Relaxed structures from a DFT study of these cases:
- the reaction Cu* + pyridine(g) → Cu(py)* (py = pyridine) at a top Cu atom (originally bonded to 3 Br) on CuBr(110)
- the reaction Cu(py)* + Br* → Cu vacancy + CuBr(py)(g) (py = pyridine) at a top Cu atom (originally bonded to 3 Br) on CuBr(110)
- the reaction Cu* + Br* → Cu vacancy + CuBr(g) at a top Cu atom (originally bonded to 3 Br) on CuBr(110)
- the reaction Cu* + Br* + pyridine(g) → Cu vacancy + CuBr(py)(g) (py = pyridine) at a top Cu atom (originally bonded to 3 Br) on CuBr(110)
- the vacancy left by removing a top Cu atom (originally bonded to 3 Br) and 1 Br on CuBr(110)
- the etch reaction CuBr(s) + pyridine(g) → CuBr(py)(g) (py = pyridine) of bulk CuBr (F-43m)
- a top Cu atom (originally bonded to 3 Br) carrying 1 py (py = pyridine) on CuBr(110)

They can include metastable forms and reference structures, such as a clean host or a free molecule. Learned potentials proposed many of the starting structures, and made any amorphous part.

A slab (Br40C5Cu40H5N), relaxed in r2SCAN+rVV10 with the first 32 atoms held:
91
Lattice="13.7545 0 0 -4.5849 12.9679 0 0 0 27.5" pbc="T T F"
Br 12.509 0.682 6.001
Br 8.112 4.188 6
Br 3.34 7.166 6
Br -1.058 10.672 6
Br 5.654 1.017 6.257
Br 0.927 4.056 6.256
Br 10.239 7.501 6.258
Br 5.511 10.54 6.257
Cu -0.863 2.715 7.127
Cu 6.324 3.15 7.13
Cu 3.722 9.199 7.128
Cu -2.846 9.634 7.13
Cu 1.683 6.084 7.401
Cu 8.579 6.111 7.401
Cu -0.591 12.595 7.401
Cu 6.267 12.568 7.402
Cu 2.363 3.638 8.086
Cu 11.112 6.285 8.086
Cu 6.948 10.123 8.087
Cu 1.942 12.769 8.086
Cu 13.3 0.206 8.176
Br 8.934 0.932 8.152
Br 2.099 0.992 8.151
Cu 8.824 3.6 8.175
Cu 4.132 6.69 8.175
Br -0.235 7.415 8.151
Br 6.684 7.476 8.151
Cu -0.346 10.084 8.175
Br 11.373 3.94 8.522
Br 4.661 4.174 8.522
Br 2.203 10.424 8.522
Br 9.246 10.658 8.523
Cu 7.997 6.438 9.847
Cu 3.415 0.008 9.877
Cu 10.314 0.021 9.863
Cu 1.127 6.53 9.888
Br 1.09 4.094 10.231
Br 10.273 7.312 10.238
Br 5.697 10.564 10.236
Br 5.697 0.828 10.254
Br 12.563 0.844 10.367
Br 7.975 4.049 10.369
Br 3.388 7.349 10.359
Br -1.2 10.568 10.364
Cu 5.662 3.232 10.708
Cu 10.265 9.718 10.722
Cu 3.429 9.798 10.734
Cu -1.159 3.277 10.751
Br 9.175 0.692 12.108
Br 2.33 0.933 12.053
Br -0.093 7.217 12.081
Br 6.96 7.295 12.054
Cu 6.744 0.489 12.427
Cu 1.806 3.448 12.422
Br 4.354 4.261 12.421
Cu 11.126 6.827 12.423
Cu 6.393 9.66 12.366
Br 8.962 10.689 12.449
Cu 0.033 0.373 12.5
Cu 8.753 2.992 12.535
Br 11.215 4.164 12.475
Cu 4.614 6.917 12.503
Cu -0.334 9.593 12.495
Br 2.056 10.697 12.461
Cu -0.618 2.83 13.226
Cu 6.243 2.915 13.182
Cu 3.969 9.348 13.203
Cu -2.901 9.354 13.191
Cu 1.427 6.013 13.476
Cu 8.665 6.391 13.476
Cu -0.741 12.789 13.503
Cu 10.144 0.008 14.255
Br 7.912 4.271 14.343
Br 12.476 0.818 14.407
Br 3.222 7.333 14.372
Br 5.684 10.508 14.443
Br -1.228 10.665 14.417
Br 5.662 0.96 14.491
Br 1.05 3.975 14.595
Br 10.441 7.412 14.616
H 10.207 2.442 15.837
N 9.22 0.63 15.863
H 3.547 11.855 16.048
C 9.473 1.849 16.37
C 3.73 12.827 16.491
C 8.839 2.334 17.5
C 7.646 0.27 17.629
H 9.073 3.328 17.857
C 7.908 1.532 18.145
H 2.34 12.577 18.09
H 7.396 1.885 19.031

A slab (Br40C5Cu40H5N), relaxed in r2SCAN+rVV10 with the first 32 atoms held:
91
Lattice="13.7545 0 0 -4.5849 12.9679 0 0 0 27.5" pbc="T T F"
Br 12.509 0.682 6.001
Br 8.112 4.188 6
Br 3.34 7.166 6
Br -1.058 10.672 6
Br 5.654 1.017 6.257
Br 0.927 4.056 6.256
Br 10.239 7.501 6.258
Br 5.511 10.54 6.257
Cu -0.863 2.715 7.127
Cu 6.324 3.15 7.13
Cu 3.722 9.199 7.128
Cu -2.846 9.634 7.13
Cu 1.683 6.084 7.401
Cu 8.579 6.111 7.401
Cu -0.591 12.595 7.401
Cu 6.267 12.568 7.402
Cu 2.363 3.638 8.086
Cu 11.112 6.285 8.086
Cu 6.948 10.123 8.087
Cu 1.942 12.769 8.086
Cu 13.3 0.206 8.176
Br 8.934 0.932 8.152
Br 2.099 0.992 8.151
Cu 8.824 3.6 8.175
Cu 4.132 6.69 8.175
Br -0.235 7.415 8.151
Br 6.684 7.476 8.151
Cu -0.346 10.084 8.175
Br 11.373 3.94 8.522
Br 4.661 4.174 8.522
Br 2.203 10.424 8.522
Br 9.246 10.658 8.523
Cu 7.925 6.375 9.846
Cu 5.614 12.804 9.841
Cu 3.464 0.048 9.854
Cu 1.166 6.529 9.861
Br 1.1 4.097 10.241
Br 10.213 7.277 10.234
Br 5.734 0.823 10.271
Br 12.486 0.864 10.33
Br 3.361 7.442 10.35
Br 5.82 10.483 10.337
Br 7.964 4.01 10.36
Br -1.144 10.587 10.366
Cu 5.667 3.22 10.713
Cu -3.386 9.634 10.736
Cu 3.508 10.047 10.722
Cu -1.122 3.271 10.803
Br 6.676 7.159 11.971
Br 9.241 0.706 12.129
Br 2.405 0.839 12.072
Br -0.123 7.143 12.057
Br 9.121 10.934 12.335
Cu 0.046 1.008 12.393
Cu 1.653 3.165 12.435
Br 4.24 4.088 12.422
Br 11.104 4.233 12.4
Cu -1.296 9.19 12.433
Br 2.052 10.815 12.431
Cu 6.841 0.478 12.478
Cu 4.093 6.495 12.469
Cu 11.101 6.824 12.45
Cu 8.668 2.949 12.585
Cu 7.494 9.24 12.703
Cu 6.236 2.883 13.228
Cu 10.046 8.976 13.245
Cu 3.947 9.781 13.299
Cu -0.753 3.16 13.368
Cu 8.527 6.848 13.382
Cu 1.632 6.373 13.525
Cu -0.782 12.581 13.647
Br 7.828 4.427 14.226
Cu 5.724 12.811 14.21
Br 5.997 10.37 14.282
Br 12.497 0.982 14.375
Br 3.4 7.62 14.427
Br -1.427 10.478 14.387
Br 5.581 0.921 14.473
Br 1.061 4.257 14.483
Br 10.384 7.19 14.772
H 9.769 2.32 15.607
N 9.179 0.346 15.737
H 3.874 11.4 16.013
C 9.123 1.628 16.135
C 3.809 12.423 16.366
C 8.292 2.06 17.155
H 8.278 3.108 17.42
C 2.96 12.774 17.4
C 7.489 1.133 17.804
H 2.346 12.015 17.866
H 6.827 1.44 18.603

A slab (Br40C5Cu40H5N), relaxed in r2SCAN+rVV10 with the first 32 atoms held:
91
Lattice="13.7545 0 0 -4.5849 12.9679 0 0 0 27.5" pbc="T T F"
Br 12.509 0.682 6.001
Br 8.112 4.188 6
Br 3.34 7.166 6
Br -1.058 10.672 6
Br 5.654 1.017 6.257
Br 0.927 4.056 6.256
Br 10.239 7.501 6.258
Br 5.511 10.54 6.257
Cu -0.863 2.715 7.127
Cu 6.324 3.15 7.13
Cu 3.722 9.199 7.128
Cu -2.846 9.634 7.13
Cu 1.683 6.084 7.401
Cu 8.579 6.111 7.401
Cu -0.591 12.595 7.401
Cu 6.267 12.568 7.402
Cu 2.363 3.638 8.086
Cu 11.112 6.285 8.086
Cu 6.948 10.123 8.087
Cu 1.942 12.769 8.086
Cu 13.3 0.206 8.176
Br 8.934 0.932 8.152
Br 2.099 0.992 8.151
Cu 8.824 3.6 8.175
Cu 4.132 6.69 8.175
Br -0.235 7.415 8.151
Br 6.684 7.476 8.151
Cu -0.346 10.084 8.175
Br 11.373 3.94 8.522
Br 4.661 4.174 8.522
Br 2.203 10.424 8.522
Br 9.246 10.658 8.523
Cu 3.447 0.038 9.868
Cu 10.263 0.055 9.914
Cu 7.956 6.439 9.855
Cu 1.137 6.525 9.879
Br 1.082 4.092 10.232
Br 5.722 0.841 10.251
Br 10.261 7.236 10.255
Br -1.214 10.588 10.348
Br 5.746 10.574 10.282
Br 12.575 0.843 10.355
Br 7.977 4.075 10.377
Br 3.39 7.357 10.355
Cu 10.316 9.597 10.625
Cu 5.674 3.232 10.727
Cu 3.482 9.814 10.727
Cu 12.584 3.254 10.775
Br 2.417 0.987 12.048
Br 9.284 0.715 12.146
Br -0.086 7.193 12.085
Br 6.964 7.399 12.108
Br 1.964 10.703 12.344
Cu 6.935 0.823 12.388
Cu 1.716 3.449 12.444
Br 4.326 4.324 12.386
Cu 11.165 6.773 12.436
Cu -0.31 9.586 12.443
Br 9.14 10.786 12.362
Cu 0.125 0.521 12.485
Br 11.223 4.165 12.5
Cu 4.617 6.949 12.517
Cu 5.978 9.601 12.524
Cu 8.666 2.944 12.562
Cu -2.835 9.33 13.139
Cu 6.176 3.067 13.249
Cu 3.595 9.202 13.22
Cu -0.68 2.793 13.276
Cu 1.332 5.898 13.494
Cu 8.662 6.425 13.508
Cu -0.741 12.773 13.537
Cu 7.526 10.997 14.201
Br 12.472 0.663 14.357
Br 5.692 0.984 14.418
Br 7.941 4.309 14.367
Br 3.166 7.189 14.412
Br -1.168 10.635 14.416
Br 5.181 10.654 14.464
Br 10.467 7.445 14.607
Br 1.019 3.878 14.66
N 8.411 10.328 15.846
H -3.843 11.738 15.768
H 6.993 8.848 16.075
C 9.555 10.862 16.298
C 7.923 9.244 16.47
C -3.507 10.337 17.376
C 8.555 8.662 17.554
H -2.583 10.801 17.693
H 8.123 7.784 18.017
C 9.741 9.215 18.016
H 10.263 8.778 18.858

A molecule (BrC5CuH5N), relaxed in r2SCAN+rVV10:
13
BrC5CuH5N
Cu -1.409 1.912 1.388
Br -2.526 3.417 2.489
N -0.459 0.627 0.453
C -0.926 0.128 -0.71
C -0.246 -0.834 -1.433
C 0.966 -1.312 -0.952
C 1.451 -0.802 0.245
C 0.718 0.159 0.915
H -1.872 0.527 -1.05
H -0.667 -1.199 -2.36
H 1.519 -2.065 -1.497
H 2.39 -1.141 0.662
H 1.061 0.583 1.85
